Simulation summary

Q: What does r²SCAN on HSE06 geometries give for the Ba-vacancy pair (Ba_Hf–V_O) in baddeleyite-type HfO2 (charge +1, spin 1/2, on the O site with 3 Hf at a mean 2.08 Å, about C1 symmetry, nucleus: Hf with 7 O at 2.06 to 2.25 Å, 3.39 Å from the atom with the most spin) (remark: this charge is never the stable one; the isotropic part lacks core polarization)?
A: The A_iso(¹⁷⁷Hf) is -6.38 MHz and the dipolar ¹⁷⁷Hf hyperfine coupling constant T (A∥ = a_iso + 2T) is -0.13 MHz.